Simulation summary

Compound	Space group	Method	Result
Eu2Au6Al3	R-3c	DFT (r2SCAN)	N(EF) with SOC 0.71 per eV per atom
FeAs4	C2/c	DFT (r2SCAN)	Bader volume averaged over Fe sites 11.4 Å^3; Bader volume averaged over As sites 19.8 Å^3
BaZn3	Cmcm	DFT (r2SCAN)	C11 87.0 GPa; C12 26.4 GPa; C13 26.8 GPa; C22 73.8 GPa; C23 18.9 GPa; C33 84.0 GPa
Heusler LiAg2Sn	-	DFT (r2SCAN)	real part of the dielectric constant at a wavelength of 633 nm 2.3; dielectric loss factor ε″ at 633 nm wavelength 3.8
Ag3Ga6Al	P-3m1	DFT (r2SCAN)	real part of the dielectric constant at a wavelength of 633 nm -30; dielectric loss factor ε″ at 633 nm wavelength 29
Sc5Mg4	P63/mcm	DFT (r2SCAN)	Sc 3d PDOS per atom integrated over occupied states 2.0; occupied Sc 3d band centre relative to EF -0.85 eV
YScMg2Ag4	R-3m	DFT (r2SCAN)	reflectivity (450 nm) 44 %; reflectivity (550 nm) 49 %; reflectivity (633 nm) 57 %; reflectivity (650 nm) 61 %
KAlTe2	C2/c	r2SCAN+rVV10	cell volume per atom 35.1 Å³ per atom
MnFe2F6	P42/mnm	r2SCAN+U shifted to the HSE06 gap	RI at 589 nm (polarization ⊥ c) 1.55; refractive index for 589 nm light polarised parallel to the c-axis 1.56
YMgSi	P-62m	DFT (r2SCAN)	DOS at the Fermi level 0.39 per eV per atom
La2AuIn8	P4/mmm	DFT (r2SCAN)	interband imaginary permittivity ε″ at 3 eV 9.5; interband imaginary permittivity ε″ at 5 eV 5.6
MgCuAu6	P4/mmm	DFT (r2SCAN)	Cu 3d PDOS per atom integrated over occupied states 9.8; occupied Cu 3d band centre relative to EF -2.29 eV; Au 5d PDOS per atom integrated over occupied states 9.8; occupied Au 5d band centre relative to EF -4.78 eV
K3Na3CuBr8	C2/m	r2SCAN+U+rVV10	Vzz(Cu) -12.7 ×10²¹ V/m²; Cu quadrupolar asymmetry parameter ηQ 0.01; magnitude of CQ(Cu) 67.7 MHz; Cu NQR frequency ν_NQR (highest line) 33.9 MHz
NiPdZn6	P4/mmm	DFT (r2SCAN)	Bader volume averaged over Ni sites 13.1 Å^3; Bader volume averaged over Pd sites 17.4 Å^3; Bader volume averaged over Zn sites 12.5 Å^3
Rb2MgNiF6	P4/mmm	r2SCAN+U	Rb 4p PDOS per atom integrated over occupied states 6.0; DOS-weighted average of E − E_VBM over occupied Rb 4p states -7.16 eV; Ni 3d PDOS per atom integrated over occupied states 8.1; DOS-weighted average of E − E_VBM over occupied Ni 3d states -1.45 eV; F 2p PDOS per atom integrated over occupied states 5.8; DOS-weighted average of E − E_VBM over occupied F 2p states -2.05 eV
Mn2PtTe6	P-31m	r2SCAN+rVV10	G-modulus 18.3 GPa; modulus of elasticity in tension 47.2 GPa; transverse contraction ratio 0.29; mass density 7.56 g/cm³; bulk modulus 34.4 GPa; A^U 1.9
Hf4NiPt	I422	DFT (r2SCAN)	cell volume per atom 18.8 Å³ per atom
KCmS2	R-3m	r2SCAN+rVV10	magnitude of CQ(S) 0.043 MHz; S NQR frequency ν_NQR (highest line) 0.024 MHz
Ag2HPO4	P3112	DFT (r2SCAN)	Ag 4d PDOS per atom integrated over occupied states 9.9; DOS-weighted average of E − E_VBM over occupied Ag 4d states -1.91 eV; H 1s PDOS per atom integrated over occupied states 0.4; DOS-weighted average of E − E_VBM over occupied H 1s states -8.91 eV; P 3p PDOS per atom integrated over occupied states 1.1; DOS-weighted average of E − E_VBM over occupied P 3p states -6.25 eV
Zr10Bi7	P-31m	DFT (r2SCAN)	cell volume per atom 23.8 Å³ per atom
Sc2Pd2In	Immm	DFT (r2SCAN)	Sc 3d PDOS per atom integrated over occupied states 1.7; occupied Sc 3d band centre relative to EF -2.14 eV; Pd 4d PDOS per atom integrated over occupied states 9.3; occupied Pd 4d band centre relative to EF -3.68 eV; In 5s PDOS per atom integrated over occupied states 1.2; occupied In 5s band centre relative to EF -6.22 eV
BaAlBi2	P4/nmm	r2SCAN+rVV10	interband imaginary permittivity ε″ at 3 eV 12; interband imaginary permittivity ε″ at 5 eV 7.2
BaMo2(PO4)3	R-3c	r2SCAN+U	Ba 5d partial density of states at the Fermi level per eV per Ba atom 0.020; Mo 4d partial density of states at the Fermi level per eV per Mo atom 0.86; P 3p partial density of states at the Fermi level per eV per P atom 0.008; O 2p partial density of states at the Fermi level per eV per O atom 0.079
LaSc2Cu4Al	R-3m	DFT (r2SCAN)	interband imaginary permittivity ε″ at 3 eV 9.7; interband imaginary permittivity ε″ at 5 eV 7.3
SmRh3	P63/mmc	DFT (r2SCAN)	width of the energy range where the principal components of Re ε differ in sign 0.00 eV; mean imaginary dielectric constant ε₂ due to interband transitions at wavelengths of 800 to 2500 nm 56
Y4Ni4In	C2/m	DFT (r2SCAN)	C46 3.2 GPa
perovskite RbCuF3	I4/mcm	DFT (r2SCAN)	d ln M/d ln V 0.03; bulk modulus 46.6 GPa
Mg(NO3)2	Pca21	DFT (r2SCAN)	electron effective mass mn* (density of states) 11 m_0; conduction band effective density of states Nc at 300 K 9.1e+20 cm^-3; energy difference between the first and second conduction bands 0.00 eV; effective hole mass for density of states calculations 31 m_0; effective density of states for holes at T = 300 K 4.3e+21 cm^-3; energy offset between the first and second valence bands 0.00 eV
SrLaAgS3	C2/m	hybrid DFT (HSE06)	theoretical min. direct gap 1.87 eV; theoretical fundamental gap including spin–orbit effects 1.85 eV
Rb2U3WO12	C2/m	hybrid DFT (HSE06)	largest sphere-integrated U moment magnitude 0.88 Bohr magnetons
Co3GaGe2	P6/mmm	DFT (r2SCAN)	net magnetic moment μ 0.00 μ_B/atom
Sc2MgAl	Fm-3m	DFT (r2SCAN)	average Bader charge of Sc 1.18 e; average Bader charge of Mg 1.00 e; average Bader charge of Al -3.36 e